DFT results

According to DFT-r2SCAN, Sn at the coincidence interface of Mo(110) with TiN(001) (one solute atom per 0.84 nm², matched at 12:10 surface cells, rotated by 26.2°, TiN strained by -1.9% and -4.1%) (remark: not checked against measurements; an idealized interface, with no sites tried inside the TiN; the fracture surfaces are metastable) has a solute segregation energy to the free TiN fracture surface relative to a substitutional site in bulk Mo (negative if bound) of 0.13 eV.
At the DFT-r2SCAN level, Mg segregant at the O-terminated Mo(110)/SiO2(0001) coincidence interface (SiO2 as α-quartz) (A = 1.19 nm² per solute, coincidence lattice of 17:6 surface meshes, azimuthal rotation 4.7°, SiO2 strained by -0.9% and -4.3%) (remark: not checked against measurements; an idealized interface, with no sites tried inside the SiO2; the partner has distorted; the conductor would break within itself first; the fracture surfaces are metastable; the bare oxygen-rich face may have a lower form) shows a solute free-surface segregation energy, Mo fracture surface vs bulk Mo substitutional site (negative if favourable) of -2.87 eV.
According to DFT-r2SCAN, interfacial P at coincident Mo(110)/Ru(0001) (one solute per 1.05 nm² of interface, lattice-matched at 15:16 surface cells with a 24.7° twist, mismatch strain of 3% and 0.9% taken up by Ru) (remark: not checked against measurements; an idealized interface, with no sites tried inside the Ru) has a solute free-surface segregation energy, Mo fracture surface vs bulk Mo substitutional site (negative if favourable) of -2.47 eV.
At the DFT-r2SCAN level, W at the Mo(110)/β-Si3N4(0001) coincidence interface (A = 1.05 nm² per solute, coincidence lattice of 15:2 surface meshes, azimuthal rotation 19.5°, Si3N4 strained by 3.6% and 1.5%) (remark: not checked against measurements; an idealized interface, with no sites tried inside the Si3N4; may not be fully relaxed) shows a solute free-surface segregation energy, Mo fracture surface vs bulk Mo substitutional site (negative if favourable) of 0.01 eV.
According to DFT-r2SCAN, Sn at the Σ17 (530)/[001] STGB of body-centered cubic Mo (solute concentration at the boundary of 1 atom/0.87 nm²) (remark: not checked against measurements) has a solute segregation energy at the fracture surface, lowest-energy site of both surfaces, relative to a substitutional site in bulk Mo (negative means attraction to the surface) of -2.88 eV.
At the DFT-r2SCAN level, Ti at the coincidence interface of Mo(110) with N-terminated wurtzite AlN(000-1) (one solute atom per 0.84 nm², matched at 6:5 surface cells, rotated by 19.5°, AlN strained by 1.4% and -0.6%) (remark: not checked against measurements; an idealized interface, with no sites tried inside the AlN; includes a transfer of charge that parted faces wouldn't have) shows a solute segregation energy to the free AlN fracture surface relative to a substitutional site in bulk Mo (negative if bound) of -4.84 eV.